First-principles data

We ran r²SCAN on the (010) orthorhombic WGeSi surface (Cmcm, No. 63) (12.1 Å thick layer) and found that its electronic DOS in a window of about ±0.2 eV centered on the Fermi energy is 0.408 states/eV per atom.